DFT results

HSE06 predicts that Sc13Ag13S2O24 [P-1, no. 2] (closely spaced dopants) has a minimum S–S separation of 3.344 Å.